crystal	symmetry	system	functional	remark	result
reaction Mg(SiH3)Cl(g) → MgCl(g) + SiH3(g)	-	-	CCSD(T)//ωB97X-D3(BJ)	not checked against measurements	BDE at 0 K 2.55 eV
Si dangling bond with mixed Ge/O/Si backbonding near the interface of a HfO2/SiO2 stack on Si0.75Ge0.25(001) pseudomorphic to Si	-	0.6 Å into the Si0.75Ge0.25 from interface 1, the upper (001) face of Si0.75Ge0.25 against SiO2, total charge 0, reaction: Si-H + NH3 → Si-NH2 + H2	r2SCAN + harmonic transition-state theory	one path at one site in one model; an end point may not be fully relaxed; only H's modes are counted; no tunnelling; not checked against measurements	H/D KIE for the forward step at 125 °C 2.7; H/D KIE for the forward step at 400 °C 1.9
isolated neutral Ar–Ba atom pair	-	lowest state found, E_int/Vnn, with Vnn the nuclear repulsion energy	scalar-relativistic r2SCAN	not checked against measurements	screening function at an interatomic distance of 0.6 Å 0.0412; screening function at an interatomic distance of 0.7 Å 0.0292; screening function at an interatomic distance of 0.8 Å 0.0218; screening function at an interatomic distance of 0.9 Å 0.0167; screening function at an interatomic distance of 1 Å 0.0129; screening function at an interatomic distance of 1.1 Å 0.00996
O3≡Si• dangling bond near the SiO2/Si(110) interface	-	at a depth of 4.3 Å in amorphous SiO2 from interface 2	TASK	one site in one model; the same calculation in HSE06 missed its lab check	U_eff (q = 0) 2.08 eV
atomic Cl adsorbed on TiN(111), with a full layer of O in the places of the next N, and H on one O in three	-	surface coverage 1.08 /nm²	RPBE	not checked against measurements; an idealized termination; a bond of the surface opens	binding energy to the surface (negative if bound) -2.74 eV; Ead referenced to 0.5 Cl2 -1.45 eV
bare Co(0001)	-	reaction Ru(tmm)(CO)3 → C7H5O3Ru* + H* (by C-H scission; Ru(tmm)(CO)3 = tricarbonyl(trimethylenemethane)ruthenium) at a full inhibitor layer of ethanol (bound by EtOH → C2H5O* + ½ H2; 5.4 per nm²), 1.47 nm² cell, gas at 10 Pa	transition-state theory on optB88-vdW//r2SCAN+rVV10	not checked against measurements; an unconfirmed saddle; assumes that the H is carried off; the inhibitors move aside, over an unknown barrier; with estimated vibrations	base-10 logarithm of the per-site net rate in s⁻¹ at 150 °C, assuming no competing reactions -14.4; base-10 logarithm of the per-site net rate in s⁻¹ at 250 °C, assuming no competing reactions -12.0; base-10 logarithm of the per-site net rate in s⁻¹ at 350 °C, assuming no competing reactions -10.3
HfO2 (hafnium(IV) oxide)	P21/c, monoclinic	cleavage fracture on (-111) planes, isostructural with baddeleyite, a < b < c, beta = 100 deg, cleavage plane between adjacent O layers 0.67 Å apart in the bulk	r2SCAN	not checked against measurements	ideal work of separation to form two surfaces relaxed with (1×1) periodicity 2.56 J/m²; sum of the unrelaxed surface energies of the two cleavage faces (γ1 + γ2) 3.44 J/m²; maximum traction under rigid separation 28.6 GPa; separation δ at maximum traction 0.4 angstrom; ideal work of separation per severed bond (no relaxation) 1.18 eV
4H-carborundum	-	point defect C_{i}, 4H polytype, charge -1, Cs symmetry, local vibrational mode: the 4th highest of 4, in a phonon gap	r2SCAN	its lab check passed, but had no case like this	change in harmonic wavenumber when the defect's carbon-12 atom is replaced by carbon-13 -6.2 1/cm
WC (tungsten monocarbide)	P-6m2, hexagonal	-	r2SCAN	-	clamped-ion bulk modulus under uniform strain 405 GPa
hydrogen-free a-SiOC containing 9 at.% carbon (Si42C10O64 cell)	-	one CO molecule, lowest-energy solute site in one amorphous cell, centred 3.15 Å from the nearest atom of the solute-free host, minimum solute–host separation r(C–O) = 2.96 Å	r2SCAN on r2SCAN+rVV10 geometries	not checked against measurements; the glass is a bond-switching model; for the intact gas, which may also react with the glass	solution energy (relative to the free gas, negative if bound) -0.10 eV
gas-phase reaction Ir(CH2CHCHCH2)Cp → Ir(CH2CHCHCH2) + Cp	-	-	a collision-limit estimate on r2SCAN-D4//PBE0-D3(BJ) with Lindemann falloff	not checked against measurements	decadic logarithm of the maximum rate coefficient in s⁻¹ at 300 °C in 100 Pa of N2 -24.1
amorphous WO3 with 4.1 OH per nm² (a model of tungsten's native oxide)	-	inhibitor layer of ethanol (bound by EtOH + OH* → C2H5O* + H2O), 1.46 nm² cell	r2SCAN+rVV10	this method missed its lab check on layers' densities and losses; another form might fill its gaps; one patch of a glass that a learned potential made; this layer may not form	reaction energy per molecule for raising the grafting density from 2.7 to 3.4 nm⁻² 0.00 eV; reaction energy per molecule for raising the grafting density from 3.4 to 4.1 nm⁻² 0.23 eV